Calculated properties

CaMgSi2O6 glass, reaction Ca-O + H2 → Ca-H + H-O of one molecule with one Ca-O bond, at one 2.36 Å bond picked as typical, with the attacked Ca bonded to 6 O, and the leaving O to 1 Si, 1 Mg and 1 Ca at angles of 104° and 129° to the bond, in the product
functional: r²SCAN+rVV10
remark: a learned potential made the glass; other bonds change too; the attacked bond doesn't fully break
d(Ca–O) between the attacked and leaving atoms: 2.72 angstrom
Ca–H attack distance (target atom to the attacking atom of the molecule): 2.22 angstrom
H···H distance (attacking atom of the molecule to transferred atom): 3.26 angstrom
d(O_leaving–H_transferred): 1.01 angstrom